Computed values

r2SCAN+D4 predicts that L12 MgAg3(111) surface (9.4 Å thick) (remark: doubtful) has a density of states within about 0.2 eV of the Fermi level of 0.344 states/eV per atom.
GGA-PBE predicts that Ag2Cd(001) surface (Immm) (9.0 Å thick) has a density of states within about 0.2 eV of the Fermi level of 0.277 states/eV per atom.
GGA-PBEsol gives FeNiB(110) surface (Fmmm) (3.6 Å thick) a density of states within about 0.2 eV of the Fermi level of 0.983 states/eV per atom, a spin polarisation near the Fermi level of -46.63 % and a largest spin moment on one atom of 2.567 μB.
LDA predicts that the (001) surface of Ru2Rh (C2/c) (4.2 Å film) has a density of states within about 0.2 eV of the Fermi level of 1.376 states/eV per atom.
GGA-PBEsol predicts that D019 Mg3Sn(0001) surface (10.3 Å thick) has a density of states within about 0.2 eV of the Fermi level of 0.361 states/eV per atom.
GGA-PBEsol gives orthorhombic FeTe2 a density of states within about 0.2 eV of the Fermi level of 0.105 states/eV per atom.
GGA-PBEsol predicts that LaCu2Si2 (I4/mmm) has a density of states within about 0.2 eV of the Fermi level of 0.279 states/eV per atom.
GGA-PBEsol gives NiCu (C2/m) a density of states within about 0.2 eV of the Fermi level of 0.978 states/eV per atom, a spin polarisation near the Fermi level of -32.83 % and a largest spin moment on one atom of 0.214 μB.
GGA-PBEsol predicts that a film, in (001) orientation, of Ni2Cu3 (roughly 12 Å in thickness, a {110} face of the cubic parent, outermost copper substituted with gold) (remark: doubtful) has a density of states within about 0.2 eV of the Fermi level of 0.872 states/eV per atom.
PW91 gives brezinaite (Cr3S4) (C2/m) a density of states within about 0.2 eV of the Fermi level of 0.308 states/eV per atom, a spin polarisation near the Fermi level of 47.28 % and a largest spin moment on one atom of 3.503 μB. Experimentally, it has an ordered moment of 2.3 μB (monoclinic, for Cr, neutron diffraction).
PBE+D4 gives a two-dimensional crystal of CuAlAsI (R3m) (number of layers: 1) a density of states within about 0.2 eV of the Fermi level of 0.635 states/eV per atom.
GGA-PBE gives the (001) surface of rock-salt HfC (Fm-3m) (4.7 Å film) (remark: doubtful) a density of states within about 0.2 eV of the Fermi level of 0.122 states/eV per atom.
WC predicts that MnCo2(0001) surface (P-3m1) (11.8 Å thick) (remark: doubtful) has a density of states within about 0.2 eV of the Fermi level of 1.581 states/eV per atom.
LDA gives FeSn2(101) surface (I4/mcm) (10.2 Å thick) (remark: not the ground state) a density of states within about 0.2 eV of the Fermi level of 0.746 states/eV per atom, a spin polarisation near the Fermi level of -37.82 % and a largest spin moment on one atom of 1.898 μB.
RPBE predicts that WTiC2 (P-6m2) has a density of states within about 0.2 eV of the Fermi level of 0.365 states/eV per atom and a mean Fermi velocity of 6.133 10⁵ m/s.
BLYP gives C54-TiSi2 a density of states within about 0.2 eV of the Fermi level of 0.380 states/eV per atom.
BLYP gives orthorhombic PtSi(001) surface (Pnma) (11.8 Å thick) a density of states within about 0.2 eV of the Fermi level of 0.281 states/eV per atom.
LDA predicts that MoAs2 (C2/m) has a density of states within about 0.2 eV of the Fermi level of 0.373 states/eV per atom.
GGA-PBE predicts that the (100) surface of WHfO4 (Pmn21) (7.6 Å film) has a density of states within about 0.2 eV of the Fermi level of 0.325 states/eV per atom.
PBE+D3(BJ) gives Fe2SeTe (P4/nmm) a density of states within about 0.2 eV of the Fermi level of 0.688 states/eV per atom, a spin polarisation near the Fermi level of 23.03 % and a largest spin moment on one atom of 1.845 μB.
rev-vdW-DF2 gives C40 TaGe2(0001) surface (11.2 Å thick) a density of states within about 0.2 eV of the Fermi level of 0.722 states/eV per atom.
GGA-PBEsol gives β-Sn(001) surface (8.7 Å thick) (remark: doubtful) a density of states within about 0.2 eV of the Fermi level of 0.542 states/eV per atom.
RPBE predicts that the (010) surface of NbW2 (Cmmm) (4.5 Å film) has a density of states within about 0.2 eV of the Fermi level of 1.088 states/eV per atom.
GGA-PBE predicts that the (10-10) surface of hcp Ru (P63/mmc) (9.3 Å film) has a density of states within about 0.2 eV of the Fermi level of 1.241 states/eV per atom.